a-InGaZnO<sub>4</sub> obtained at a quenching rate of 3 K ps⁻¹, In atom (bonded to 5 O; 3.44 Å from the defect) at an O vacancy holding two H (charge 0; as two H on metals; the missing O was bonded to 3 In and 1 Zn; nearest metals Zn at 1.9 Å, In at 2.2 Å, In at 2.2 Å, In at 2.3 Å and Ga at 3.1 Å) | LAK on r2SCAN geometries (remark: such values missed their lab check, which had only other elements; a learned potential made the glass) | quadrupole coupling C_Q of ¹¹⁵In 135 MHz